DFT results

short-circuited TiN(111)/Hf<sub>0.5</sub>Zr<sub>0.5</sub>O<sub>2</sub>(001)/TiN(111) capacitor with a polar Pca2_1 film and N-terminated electrodes, 8 cation planes thick, ordered alloy, rock-salt TiN strained to fit the film, abrupt single-domain model, polarization counted from cubic fluorite, with 1 O removed for each outermost cation at its top interface, polarized toward the top interface | TASK on r²SCAN+rVV10 geometries (remark: not checked against measurements; an electrode reconstructed; an electrode reconstructed in the reference capacitor) | change in electron barrier height at the top interface relative to the stoichiometric interface: -4.03 eV